DFT results

InSiPSe (R3m)
functional: r2SCAN+rVV10
B$_{0}$: 34 GPa

As$_{2}$Fe$_{2}$Mg (P$\bar{4}$m2)
functional: r2SCAN
B$_{0}$: 65 GPa

LiHo2O3 (Immm)
functional: r2SCAN
B$_{0}$: 166 GPa

BiCs$_{2}$RbTe$_{3}$ (P2$_{1}$3)
functional: r2SCAN+rVV10
B$_{0}$: 9 GPa

Al$_{3}$CZr$_{3}$ (Fd$\bar{3}$m)
functional: r2SCAN
B$_{0}$: 135 GPa

OsSi$_{2}$ (osmium disilicide) (Cmce)
functional: r2SCAN
B$_{0}$: 221 GPa

Gd$_{2}$O$_{3}$ (gadolinium oxide) (C2/m)
functional: r2SCAN
B$_{0}$: 136 GPa
experiment: Gd2O3 (cubic C-type, Ia-3): bulk modulus = 134 GPa (pressure derivative fixed at 4)

B$_{3}$BeN$_{2}$Zr$_{4}$ (R3m)
functional: r2SCAN
B$_{0}$: 229 GPa